Compound, Space group, System, Method, Result
RuCo4Si10, C2/m, under 8 GPa pressure, PET-OMat-S (machine-learned potential), volume 13 Å³/atom
La2MnGa10, I4/mmm, -, DFT-PBE, energy of formation -0.4 eV/atom